* MgLaLuO4 [I4mm, no. 107]: HSE06@PBE computed E_g 4.67 eV
* TiTa2Nb2Ru5 [P4/mmm, no. 123], at 7.5 GPa: r²SCAN density of states within about 0.2 eV of the Fermi energy 0.820 states/eV per atom
* ordered In0.25Al0.75Sb0.5As0.5 [C2, no. 5]: GGA-PBEsol E_form -0.23 eV per atom
* NiCu4 [R-3m, no. 166]: EAM (force field) isotropic shear modulus μ (Hill approximation) 57.49 GPa, Young's modulus (Voigt–Reuss–Hill average) 151.0 GPa, C11 236.3 GPa, C12 96.50 GPa, C13 75.92 GPa, C33 245.4 GPa